DFT results

compound & space group & method & calculated band gap [eV] \\
\hline
trigonal Ni₂PtRu₃ & P3m1 & DFT (r2SCAN) & 0.00 \\
tetragonal CuBaTe₂ & I4̄m2 & hybrid DFT (HSE06) & 0.00 \\
KRbTeSe & P3m1 & N12-SX & 1.29 \\
orthorhombic Al₃AgLa₂CaGe₂ & Amm2 & hybrid DFT (HSE06) & 0.00 \\